formula  symmetry  case  functional  surface formation energy [J/m²]
cubic FePtSb₆ (100)  Pn3̄  no spin  DFT (r2SCAN)  0.89
tetragonal CaRhIr (101)  P4₁22  -  DFT (r2SCAN)  1.62